Calculated properties

When ordered Sr0.5Ca0.5N2 (C2, No. 5) is calculated with r2SCAN, the density of states within about 0.4 eV of the Fermi level is 0.452 states/eV per atom. When CoNi2Cu4 (Immm) is calculated with r2SCAN, the density of states within about 0.4 eV of the Fermi level is 0.739 states/eV per atom, the spin polarisation near the Fermi level is -51.43 % and the largest spin moment on one atom is 1.973 μB.